When initially bare Rh(100), after adsorbing 3.5 Br per nm² (1.15 nm² cell) is calculated with r2SCAN+rVV10 (remark: from a provisional projection; its electronic state is in doubt), the mean Br-Rh ICOHP (added Br bonded to 4 Rh) is -1.50 eV and the mean Br-Rh bond order ICOBI (added Br bonded to 4 Rh) is 0.23.